compound & symmetry & case & theory & remark & energy of substitution [eV] \\
\hline
Hf2N4TiZr & R-3m & tungsten-for-hafnium substitution (WHf), 1 out of 8 & PBEsol & - & 3.54 \\
B4Nb3 & C2/m & silver-for-niobium substitution (AgNb) (12-fold site), 1 out of 15 & r²SCAN+D3(BJ)-ATM & - & 5.08 \\
In3Se4 & - & lead-for-indium substitution (PbIn) (6-fold site) in a sheet, 1 out of 12 & HSE06 & - & 0.19 \\
Rb2SiS3 & C2/m & Sr substituting for Rb (5-fold site), 1 in 12 & MS0 & doubtful: it includes the strain energy of another functional's geometry & 0.78 \\
Ag2Ba3Pd7 & C2/m & indium-for-silver substitution (InAg), 1 out of 6 & BLYP & doubtful: it includes the strain energy of another functional's geometry & -0.38 \\
Hf3S5Se5Sn2 & P3m1 & indium-for-tin substitution (InSn) (site 2 of 2), 1 out of 6 & r2SCAN & doubtful: it includes the strain energy of another functional's geometry & 0.31 \\
Ge3Pd4SiSr2 & P-4m2 & gold-for-palladium substitution (AuPd) (site 3 of 3), 1 out of 16 & SevenNet-l3i5 (machine-learned potential) & - & 0.40 \\
Ag2Br4Pb & C2/m & sulfur-for-bromine substitution (SBr) (2-fold site), 1 out of 16 & PBEsol & - & 1.43 \\